vdW-DF2 gives a (010) slab of NbW2Mo3 in Cmmm (19.0 Å film) (remark: doubtful: it includes the strain energy of another functional's geometry) a surface energy per unit area of 3.46 J m⁻².

DFT (PBEsol) gives Hg substituting for Zn in Pd8Zn2P in P4/mmm (1 in 8) an energy of substitution of 0.65 eV.

hybrid DFT (HSE06) gives an In-for-Zn substitution in AuCu2Zn in Pmm2 (1 in 8) a mean density of states in a window of roughly ±0.4 eV centred on EF of 0.236 states/eV per atom.

hybrid DFT (HSE06) gives Co4NiAg3 in Cmmm (remark: doubtful: it includes the strain energy of another functional's geometry) a mixing enthalpy with respect to Cmmm Ni5Ag3 and Cmmm Co5Ag3 of 18.35 meV per atom.

DFT (PBEsol) gives a (101) slab of La9Ga4 in I4/m (9.3 Å film) a workfunction of 2.63 eV.

DFT (r2SCAN) predicts that Fe4Pt2Pd3 in C2/m has a net spin moment of 1.60 μ_B/atom.

PET-MAD-S 1.6 (machine-learned potential) predicts that Li2CdGe in Fm-3m has an E_form of -0.26 eV per atom.

rev-vdW-DF2 predicts that Ga6Te2Se3S in Cm has an E_form of -0.49 eV per atom.

SevenNet-0 (machine-learned potential) predicts that Fe5B2 in Cmmm has a bulk modulus K of 240 GPa.

DFT (r2SCAN) predicts that an Ag-for-Cd substitution in CdAlSbTe in R3m (1 in 7) has an a of 4.447 Å, a c-axis length of 22.24 Å, a mean distance between the dopant and its 4 nearest neighbours of 2.753 Å and a per-atom volume change ΔV/V0 of -0.775 %.

DFT (r2SCAN) gives Fr2KI3 in P-3m1 a cell volume per atom of 56.0 Å³ per atom.

hybrid DFT (HSE06) gives a (0001) film of NiCu2Al2 (about 10 Å thick (on the ordered crystal's own axes), with In for the outermost Al) a calculated bandgap energy of 0.00 eV.

DFT (r2SCAN) predicts that LaCrOSe2 in C2/m has an a of 11.83 Å, a lattice constant b of 3.890 Å, a c-axis length of 8.335 Å, a ρ_calc of 6.321 g/cc, a mean nearest-neighbour distance of 2.355 Å and a conventional-cell β of 90.16 °.

PET-OMAD-S (machine-learned potential) gives Ti4Pd2SiGe3 in Amm2 a Hill shear modulus of 71.20 GPa, a Hill Young's modulus EH of 183.1 GPa, a max. Γ phonon freq. (computed cell) of 383.7 cm-1, a mixing enthalpy with respect to P4/mbm Ti2PdSi2 and P4/mbm Ti2PdGe2 of 0.876 meV per atom, a Poisson's ratio (Voigt–Reuss–Hill average) of 0.286 and a polycrystalline longitudinal sound velocity of 5.772 km/s.

r2SCAN-L predicts that the (10-11) surface of Au2AgSn4 in R-3m (11.6 Å film) has a workfunction of 4.17 eV.

DFT-LDA predicts that a (001) slab of TaPt8 in I4/mmm (3.9 Å film) has a mean density of states in a window of roughly ±0.2 eV centred on EF of 1.020 states/eV per atom.